formula & method & remark & result \\
\hline
β-Al0.5In0.25Ga1.25O3/β-Al0.75Ga1.25O3 on β-Al0.5In0.25Ga1.25O3(010) & a dielectric-dependent hybrid + SOC & this method failed a lab check: barrier for holes & valence-band offset (first layer minus the second layer) 0.071 eV \\
germanium(100)/BaHfN₂(001) stack & r2SCAN+rVV10 & - & interfacial work of separation 2.14 J m-2; closest atomic contact across the interface 1.97 angstrom; interfacial dipole shift 4.09 eV \\